{"formula": "β-Si3N4", "sg": "P63/m", "case": "P on Si's site next to interstitial O, charge 0, Cs symmetry, atom: the defect's P, with 1 O and 3 N as neighbours", "xc": "DFT-r2SCAN", "Einstein frequency along the stiffest axis (all other atoms fixed) [cm⁻¹]": 762, "Einstein wavenumber along the intermediate principal axis (all other atoms fixed) [cm⁻¹]": 641, "lowest vibrational wavenumber from the single-atom partial Hessian (all other atoms frozen) [cm⁻¹]": 595}
{"formula": "4H-SiC", "sg": "P63mc", "case": "P on C's site next to Sc on Si's site, 4H polytype, charge 0, C3v symmetry, atom: the defect's P, with 3 Si and 1 Sc as neighbours", "xc": "DFT-r2SCAN", "Einstein frequency along the stiffest axis (all other atoms fixed) [cm⁻¹]": 464, "Einstein wavenumber along the intermediate principal axis (all other atoms fixed) [cm⁻¹]": 462, "lowest vibrational wavenumber from the single-atom partial Hessian (all other atoms frozen) [cm⁻¹]": 437}
{"formula": "diamond-cubic Ge", "case": "defect pair of substitutional P and substitutional Sn, at the measured lattice, charge +1, C3v symmetry, atom: the defect's P, with 3 Ge and 1 Sn as neighbours", "xc": "DFT-r2SCAN", "Einstein frequency along the stiffest axis (all other atoms fixed) [cm⁻¹]": 317, "Einstein wavenumber along the intermediate principal axis (all other atoms fixed) [cm⁻¹]": 310, "lowest vibrational wavenumber from the single-atom partial Hessian (all other atoms frozen) [cm⁻¹]": 310}
{"formula": "HfO2", "sg": "Pca21", "case": "defect pair of a N substitutional on O and a N substitutional on O, charge +4, at a 4-fold site of O, C1 symmetry, atom: the other of the defect's two N, with 1 N and 3 Hf as neighbours", "xc": "DFT-r2SCAN", "Einstein frequency along the stiffest axis (all other atoms fixed) [cm⁻¹]": 1576, "Einstein wavenumber along the intermediate principal axis (all other atoms fixed) [cm⁻¹]": 398, "lowest vibrational wavenumber from the single-atom partial Hessian (all other atoms frozen) [cm⁻¹]": 250}
{"formula": "zinc blende AlAs", "case": "defect pair of a C substitutional on As and a Te substitutional on As, charge 0, Cs symmetry, atom: the defect's C, with 4 Al as neighbours", "xc": "DFT-r2SCAN", "remark": "further local modes may be missing", "Einstein frequency along the stiffest axis (all other atoms fixed) [cm⁻¹]": 595, "Einstein wavenumber along the intermediate principal axis (all other atoms fixed) [cm⁻¹]": 566, "lowest vibrational wavenumber from the single-atom partial Hessian (all other atoms frozen) [cm⁻¹]": 560}
{"formula": "cubic Y2O3", "case": "defect pair of an Al substitutional on Y and a Si substitutional on Y, charge +1, C1 symmetry, atom: the defect's Si, with 4 O as neighbours", "xc": "DFT-r2SCAN", "Einstein frequency along the stiffest axis (all other atoms fixed) [cm⁻¹]": 626, "Einstein wavenumber along the intermediate principal axis (all other atoms fixed) [cm⁻¹]": 572, "lowest vibrational wavenumber from the single-atom partial Hessian (all other atoms frozen) [cm⁻¹]": 561}
{"formula": "wurtzite AlN", "case": "defect pair of a B substitutional on Al and a Si substitutional on Al, charge +1, C1 symmetry, atom: the defect's B, with 3 N as neighbours", "xc": "DFT-r2SCAN", "Einstein frequency along the stiffest axis (all other atoms fixed) [cm⁻¹]": 780, "Einstein wavenumber along the intermediate principal axis (all other atoms fixed) [cm⁻¹]": 776, "lowest vibrational wavenumber from the single-atom partial Hessian (all other atoms frozen) [cm⁻¹]": 534}
{"formula": "alpha-SnO", "sg": "P4/nmm", "case": "defect pair of a N substitutional on O and interstitial H, charge 0, C1 but nearly Cs symmetry, atom: the defect's H, with 1 N as neighbours", "xc": "DFT-r2SCAN", "Einstein frequency along the stiffest axis (all other atoms fixed) [cm⁻¹]": 3190, "Einstein wavenumber along the intermediate principal axis (all other atoms fixed) [cm⁻¹]": 999, "lowest vibrational wavenumber from the single-atom partial Hessian (all other atoms frozen) [cm⁻¹]": 546}
{"formula": "hexagonal GaN", "case": "defect pair of a Si substitutional on Ga and interstitial N, charge +1, Cs symmetry, atom: the defect's Si, with 4 N as neighbours", "xc": "DFT-r2SCAN", "Einstein frequency along the stiffest axis (all other atoms fixed) [cm⁻¹]": 613, "Einstein wavenumber along the intermediate principal axis (all other atoms fixed) [cm⁻¹]": 565, "lowest vibrational wavenumber from the single-atom partial Hessian (all other atoms frozen) [cm⁻¹]": 500}
{"formula": "monoclinic ZrO2", "sg": "P21/c", "case": "defect pair of a C substitutional on O and a Ge substitutional on Zr, charge -2, at a 4-fold site of O, C1 symmetry, atom: the defect's C, with 1 Ge, 3 Zr and 2 O as neighbours", "xc": "PBEsol at r2SCAN's lattice", "Einstein frequency along the stiffest axis (all other atoms fixed) [cm⁻¹]": 738}
{"formula": "C", "sg": "Fd-3m", "case": "O on C's site next to S on C's site, charge +1, Cs symmetry, atom: the defect's O, with 2 C as neighbours", "xc": "RPBE at r2SCAN's lattice", "Einstein frequency along the stiffest axis (all other atoms fixed) [cm⁻¹]": 911}
{"formula": "BN", "sg": "F-43m", "case": "defect pair of a Si substitutional on B and a B vacancy, charge +1, Cs symmetry, atom: the defect's Si, with 4 N as neighbours", "xc": "RPBE at r2SCAN's lattice", "remark": "the ground state's spin is unsure", "Einstein frequency along the stiffest axis (all other atoms fixed) [cm⁻¹]": 699}
{"formula": "diamond cubic Si", "case": "defect pair of substitutional S and substitutional Se, charge 0, C3v symmetry, atom: the defect's S, with 3 Si as neighbours", "xc": "DFT-r2SCAN", "Einstein frequency along the stiffest axis (all other atoms fixed) [cm⁻¹]": 277, "Einstein wavenumber along the intermediate principal axis (all other atoms fixed) [cm⁻¹]": 275, "lowest vibrational wavenumber from the single-atom partial Hessian (all other atoms frozen) [cm⁻¹]": 191, "Einstein wavenumber ν̃_E in the stiffest direction with the remaining atoms held fixed (supercell of 64 sites, one k-point) [cm⁻¹]": 281}
{"formula": "ordered Hf0.5Zr0.5O2", "sg": "Pc", "case": "defect pair of a N substitutional on O and an Y substitutional on Zr, polar orthorhombic phase, Hf and Zr in alternate (001) planes, charge 0, at a 3-fold site of O, C1 symmetry, atom: the defect's N, with 1 O, 2 Hf, 1 Y and 1 Zr as neighbours", "xc": "DFT-r2SCAN", "Einstein frequency along the stiffest axis (all other atoms fixed) [cm⁻¹]": 706, "Einstein wavenumber along the intermediate principal axis (all other atoms fixed) [cm⁻¹]": 517, "lowest vibrational wavenumber from the single-atom partial Hessian (all other atoms frozen) [cm⁻¹]": 417}
{"formula": "α-Al2O3", "sg": "R-3c", "case": "Si on Al's site next to Zr on Al's site, charge 0, C3 symmetry, atom: the defect's Si, with 3 O as neighbours", "xc": "DFT-r2SCAN", "Einstein frequency along the stiffest axis (all other atoms fixed) [cm⁻¹]": 539, "Einstein wavenumber along the intermediate principal axis (all other atoms fixed) [cm⁻¹]": 536, "lowest vibrational wavenumber from the single-atom partial Hessian (all other atoms frozen) [cm⁻¹]": 536}
{"formula": "2H-MoS2", "sg": "P63/mmc", "case": "defect pair of a C substitutional on S and a S vacancy, 2H polytype, at the measured lattice, charge -1, Cs but nearly C3v symmetry, atom: the defect's C, with 3 Mo as neighbours", "xc": "DFT-r2SCAN", "Einstein frequency along the stiffest axis (all other atoms fixed) [cm⁻¹]": 709, "Einstein wavenumber along the intermediate principal axis (all other atoms fixed) [cm⁻¹]": 696, "lowest vibrational wavenumber from the single-atom partial Hessian (all other atoms frozen) [cm⁻¹]": 478}
{"formula": "hexagonal La2O3", "sg": "P-3m1", "case": "defect pair of an Al substitutional on La and an Y substitutional on La, charge 0, C1 but nearly Cs symmetry, atom: the defect's Al, with 4 O as neighbours", "xc": "DFT-r2SCAN", "Einstein frequency along the stiffest axis (all other atoms fixed) [cm⁻¹]": 523, "Einstein wavenumber along the intermediate principal axis (all other atoms fixed) [cm⁻¹]": 489, "lowest vibrational wavenumber from the single-atom partial Hessian (all other atoms frozen) [cm⁻¹]": 455}
{"formula": "quartz (SiO2)", "sg": "P3221", "case": "S substitutional on O, charge +1, C1 symmetry, atom: the defect's S, with 2 Si as neighbours", "xc": "PBEsol at r2SCAN's lattice", "Einstein frequency along the stiffest axis (all other atoms fixed) [cm⁻¹]": 389}
{"formula": "zinc blende GaAs", "case": "defect pair of a Cu substitutional on Ga and a S substitutional on As, charge -1, C3v symmetry, atom: the defect's S, with 1 Cu and 3 Ga as neighbours", "xc": "PBEsol at r2SCAN's lattice", "Einstein wavenumber ν̃_E in the stiffest direction with the remaining atoms held fixed (supercell of 64 sites, one k-point) [cm⁻¹]": 252}
{"formula": "zinc blende BAs", "case": "interstitial H, charge 0, C3v symmetry, atom: the defect's H, with 1 B and 1 As as neighbours", "xc": "DFT-r2SCAN", "Einstein frequency along the stiffest axis (all other atoms fixed) [cm⁻¹]": 2303, "Einstein wavenumber along the intermediate principal axis (all other atoms fixed) [cm⁻¹]": 631, "lowest vibrational wavenumber from the single-atom partial Hessian (all other atoms frozen) [cm⁻¹]": 630}
{"formula": "B4 ZnO", "case": "defect pair of an Al substitutional on Zn and a Mg substitutional on Zn, charge +1, Cs symmetry, atom: the defect's Mg, with 4 O as neighbours", "xc": "DFT-r2SCAN", "Einstein frequency along the stiffest axis (all other atoms fixed) [cm⁻¹]": 406, "Einstein wavenumber along the intermediate principal axis (all other atoms fixed) [cm⁻¹]": 394, "lowest vibrational wavenumber from the single-atom partial Hessian (all other atoms frozen) [cm⁻¹]": 371}
{"formula": "rutile SnO2", "sg": "P42/mnm", "case": "Si on Sn's site, charge 0, D2h symmetry, atom: the defect's Si, with 6 O as neighbours", "xc": "DFT-r2SCAN", "Einstein frequency along the stiffest axis (all other atoms fixed) [cm⁻¹]": 467, "Einstein wavenumber along the intermediate principal axis (all other atoms fixed) [cm⁻¹]": 414, "lowest vibrational wavenumber from the single-atom partial Hessian (all other atoms frozen) [cm⁻¹]": 369}